Calculated properties

Compound & Symmetry & System & Functional & Remark & Result & measured \\
\hline
sodium nickel carbonophosphate & P2₁/m & - & r2SCAN+U & - & mean phonon frequency (Na) 190 cm-1; mean phonon frequency (Ni) 215 cm-1; mean phonon frequency (C) 1012 cm-1; mean phonon frequency (P) 646 cm-1; mean phonon frequency (O) 501 cm-1 & - \\
strontium niobium vanadium oxide (Sr₄Nb₃VO₁₂) & Im3̄m & O 1s core level, reference: IrO2, in space group 136 & r²SCAN & - & binding energy from the Fermi level 530.72 eV; binding energy shift 0.72 eV; initial state part of the shift 0.07 eV; screening part of the shift 0.65 eV & - \\
neodymium chromate(V) & I4₁/amd & - & r2SCAN+U & 4f levels left out & calculated band gap 0.46 eV & - \\
Ba2ScAlSe5 & Cmc21 & - & r2SCAN+rVV10 & - & rms displacement along one axis at 0 K (Ba) 0.040 Å; rms displacement along one axis at 0 K (Sc) 0.048 Å; rms displacement along one axis at 0 K (Al) 0.053 Å; rms displacement along one axis at 0 K (Se) 0.044 Å & - \\
zirconium nickel tin half-Heusler & - & holes & HSE06 + SOC & - & highest power factor over relaxation time (300 K) 17 ×10¹⁰ W/(m K² s); highest power factor over relaxation time (600 K) 40 ×10¹⁰ W/(m K² s); highest power factor over relaxation time (900 K) 67 ×10¹⁰ W/(m K² s) & - \\
manganese indium aluminum sulfide (MnInAlS₄) & I4̄ & - & r²SCAN & - & vibrational free energy (50 K) 42 meV/atom; vibrational free energy (100 K) 39 meV/atom; vibrational free energy (200 K) 23 meV/atom; vibrational free energy (298 K) -2 meV/atom; vibrational free energy (600 K) -119 meV/atom; vibrational free energy (1000 K) -334 meV/atom & - \\
InSbSe₂ & R3̄m & holes & HSE06 + SOC & - & highest power factor over relaxation time (300 K) 28 ×10¹⁰ W/(m K² s); highest power factor over relaxation time (600 K) 90 ×10¹⁰ W/(m K² s); highest power factor over relaxation time (900 K) 150 ×10¹⁰ W/(m K² s) & - \\
BaMn2O4 & P21/m & at 600 K & r2SCAN+U & - & median speed (heat carriers along the best direction) 3.1 km/s; median lifetime (heat carriers along the best direction) 0.79 ps & - \\
trirutile magnesium antimonate & - & 300 K & r²SCAN & - & frequency below which heat is carried in 100 nm grains (50%) 119 cm-1; frequency below which heat is carried in 100 nm grains (90%) 286 cm-1 & - \\
rubidium silver mercury chloride (Rb₂AgHg₂Cl₈) & C2/m & - & r2SCAN+rVV10 & - & isochoric specific heat at 298 K 0.322 J/(g K) & - \\
CrAsTe & Pca2₁ & - & r²SCAN & - & rms displacement along one axis at 298 K (Cr) 0.075 Å; rms displacement along one axis at 298 K (As) 0.079 Å; rms displacement along one axis at 298 K (Te) 0.075 Å & - \\
bismuth triselenide & P2₁/m & - & r2SCAN+rVV10 & - & vibrational free energy (50 K) 17 meV/atom; vibrational free energy (100 K) 8 meV/atom; vibrational free energy (200 K) -23 meV/atom; vibrational free energy (298 K) -66 meV/atom; vibrational free energy (600 K) -242 meV/atom; vibrational free energy (1000 K) -536 meV/atom & - \\
NaGeSbO₅ & C2/c & - & r²SCAN & - & rms displacement at 298 K (Na, a) 0.128 Å; rms displacement at 298 K (Na, b) 0.088 Å; rms displacement at 298 K (Na, c) 0.210 Å; rms displacement at 298 K (Ge, a) 0.064 Å; rms displacement at 298 K (Ge, b) 0.059 Å; rms displacement at 298 K (Ge, c) 0.068 Å & - \\
tungsten telluride & R3m & - & r2SCAN+rVV10 and r2SCAN & signs depend on the cell's orientation & piezoelectric strain coefficient (d15) 1.3 pC/N; piezoelectric strain coefficient (d22) -3.8 pC/N; piezoelectric strain coefficient (d31) -0.2 pC/N; piezoelectric strain coefficient (d33) 2.7 pC/N & - \\
moissanite-6H (silicon carbide) & - & electrons & r2SCAN + SOC & - & Seebeck coefficient at 300 K (doping 1e+18 per cm³) -555 μV/K; Seebeck coefficient at 300 K (doping 1e+19 per cm³) -357 μV/K; Seebeck coefficient at 300 K (doping 1e+20 per cm³) -166 μV/K; Seebeck coefficient at 300 K (doping 1e+21 per cm³) -42 μV/K & - \\
Na₄TeO₅ & P1̄ & holes & HSE06 + SOC & The holes are so heavy that they may hop rather than move in bands, which the calculation assumes & Seebeck coefficient at 300 K (doping 1e+18 per cm³) 809 μV/K; Seebeck coefficient at 300 K (doping 1e+19 per cm³) 611 μV/K; Seebeck coefficient at 300 K (doping 1e+20 per cm³) 413 μV/K; Seebeck coefficient at 300 K (doping 1e+21 per cm³) 217 μV/K & - \\
lead(II) telluride & P6₃/mmc & - & r2SCAN+rVV10 & has imaginary modes & highest phonon frequency 123 cm-1; highest longitudinal phonon frequency at gamma 121 cm-1 & PbTe (Fm-3m): zone-centre LO phonon 110 cm⁻¹ \\
scandium tin fluoride (ScSnF₇) & P2₁ & - & r²SCAN & - & elastic constant (C46) 8.6 GPa & - \\
cesium gallium selenide (Cs₃GaSe₃) & P2₁/c & - & r2SCAN+rVV10 & - & rms displacement along one axis at 298 K (Cs) 0.180 Å; rms displacement along one axis at 298 K (Ga) 0.134 Å; rms displacement along one axis at 298 K (Se) 0.156 Å & - \\
Mg₂CdTeSe₂ & Cmc2₁ & holes & r2SCAN + SOC & - & Seebeck coefficient at 600 K (doping 1e+18 per cm³) 679 μV/K; Seebeck coefficient at 600 K (doping 1e+19 per cm³) 481 μV/K; Seebeck coefficient at 600 K (doping 1e+20 per cm³) 288 μV/K; Seebeck coefficient at 600 K (doping 1e+21 per cm³) 118 μV/K & - \\
AgInGeSe₄ & I4̄ & - & r2SCAN+rVV10 & - & rms displacement along one axis at 0 K (Ag) 0.052 Å; rms displacement along one axis at 0 K (In) 0.043 Å; rms displacement along one axis at 0 K (Ge) 0.042 Å; rms displacement along one axis at 0 K (Se) 0.045 Å & - \\
C₃H₁₁AlOSi & C2/c & electrons & HSE06 + SOC & - & highest power factor over relaxation time (300 K) 4.8 ×10¹⁰ W/(m K² s); highest power factor over relaxation time (600 K) 10 ×10¹⁰ W/(m K² s); highest power factor over relaxation time (900 K) 13 ×10¹⁰ W/(m K² s) & - \\
scandium molybdenum fluoride (ScMoF₆) & Fm3̄m & - & r2SCAN+U & - & calculated band gap 4.15 eV & - \\
scandium tin tantalum oxide (ScSnTaO₆) & P4₂nm & - & r²SCAN & - & strongest Raman line 440 cm-1; strongest Raman line percent of area 29; strongest Raman line efficiency 140 ×10⁻⁹ per cm per sr; total Raman efficiency 490 ×10⁻⁹ per cm per sr; mean electronic permittivity 4.53 & - \\
strontium titanium ruthenium oxide (SrTiRuO₆) & P2 & - & r²SCAN & has imaginary modes & most imaginary phonon frequency -136 cm-1 & - \\
MoO2Br2 & Cc & electrons & r2SCAN + SOC & - & Seebeck coefficient at 600 K (doping 1e+18 per cm³) -659 μV/K; Seebeck coefficient at 600 K (doping 1e+19 per cm³) -461 μV/K; Seebeck coefficient at 600 K (doping 1e+20 per cm³) -266 μV/K; Seebeck coefficient at 600 K (doping 1e+21 per cm³) -119 μV/K & - \\
RhSi₃P₃ & P2₁ & electrons & HSE06 + SOC & - & Seebeck coefficient at 300 K (doping 1e+18 per cm³) -562 μV/K; Seebeck coefficient at 300 K (doping 1e+19 per cm³) -366 μV/K; Seebeck coefficient at 300 K (doping 1e+20 per cm³) -184 μV/K; Seebeck coefficient at 300 K (doping 1e+21 per cm³) -57 μV/K & - \\
orthorhombic perovskite sodium magnesium fluoride & - & holes & r2SCAN + SOC & The holes are so heavy that they may hop rather than move in bands, which the calculation assumes & Seebeck coefficient at 600 K (doping 1e+18 per cm³) 937 μV/K; Seebeck coefficient at 600 K (doping 1e+19 per cm³) 739 μV/K; Seebeck coefficient at 600 K (doping 1e+20 per cm³) 541 μV/K; Seebeck coefficient at 600 K (doping 1e+21 per cm³) 343 μV/K & - \\
CeAsO4 & P21/c & - & r2SCAN+U & - & isochoric specific heat at 298 K 0.402 J/(g K) & - \\
BaTi4(PO4)6 & R-3 & at 600 K & r²SCAN & - & lattice thermal conductivity within one 100 nm grain (a) 1.3 W/(m K); lattice thermal conductivity within one 100 nm grain (b) 1.3 W/(m K); lattice thermal conductivity within one 100 nm grain (c) 1.5 W/(m K) & - \\
calcium metaniobate & Pbcn & Nb 3d core level, reference: niobium, in space group 229 & r²SCAN & - & binding energy from the valence band top 204.33 eV; binding energy shift 2.03 eV; initial state part of the shift 0.10 eV; screening part of the shift 1.93 eV & - \\
cerium oxytelluride & I4/mmm & - & r²SCAN & - & nearest neighbours (Ce–O) 2.36 Å; nearest neighbours (Ce–Te) 3.54 Å & - \\